First-principles data

Task: estimate the r2SCAN on HSE06 geometries result for the nitrogen self-interstitial (Nᵢ) in beta-Si₃N₄ in P6₃/m (charge +2, spin 1/2, about Cs symmetry).
Answer: total nitrogen spin population 0.93 electrons and total silicon spin population 0.07 electrons

Task: estimate the HSE06 result for a vacancy of N next to a vacancy of Si in Si2N2O in Cmc21 (charge +1, spin 1, about C1 symmetry).
Answer: total nitrogen spin population 1.78 electrons, total oxygen spin population 0.15 electrons and total silicon spin population 0.06 electrons